Computed values

Co3PdNi (Cmcm); DFT (r2SCAN); theoretical electronic band gap: 0.00 eV
IrPdNi2Si2 (P4mm); r2SCAN+rVV10; theoretical electronic band gap: 0.00 eV
YCoRuGe2(100) surface (I-4m2), 4.0 Å film; DFT (r2SCAN); theoretical electronic band gap: 0.00 eV
ordered InGa0.5Al0.5Se3(110) surface (C2/c), 8.7 Å film; hybrid DFT (HSE06); theoretical electronic band gap: 2.29 eV
FePt3Ni4(010) surface (Immm), 7.5 Å film; hybrid DFT (HSE06); theoretical electronic band gap: 0.00 eV
Nb5Al3, (101)-oriented film, about 11 Å thick, with Zr for the outermost Nb; hybrid DFT (HSE06); theoretical electronic band gap: 0.00 eV
Sr2ZnNAs (P2_1/m); DD-PBE0; theoretical electronic band gap: 1.30 eV
HfPd3 (R-3m), (0001) surface, 4.6 Å film; r2SCAN+D3(BJ); theoretical electronic band gap: 0.00 eV
ordered WTe1.25S0.75 (Cm); DFT (LDA); theoretical electronic band gap: 0.73 eV
RuNi8(100) surface (I4/mmm), 11.2 Å film; hybrid DFT (HSE06); theoretical electronic band gap: 0.00 eV
Hg2NbF6(10-10) surface (P-31m), 17.3 Å film; DFT-PBEsol; theoretical electronic band gap: 0.00 eV
BaPd2Au(11-20) surface (R-3m), 11.6 Å film; LDA (VWN); theoretical electronic band gap: 0.00 eV
Cu2HgGeSe2Te2(110) surface (Fmm2), 8.9 Å film; HSE12; theoretical electronic band gap: 0.54 eV
CaBi(110) surface (P4/mmm), 13.1 Å film; DFT-PBEsol; theoretical electronic band gap: 0.00 eV
Sc8C2O(110) surface (C2/m), 11.2 Å film; DFT (r2SCAN); theoretical electronic band gap: 0.00 eV
V4Cr(10-11) surface (R-3m), 10.3 Å film; HSEsol; theoretical electronic band gap: 0.00 eV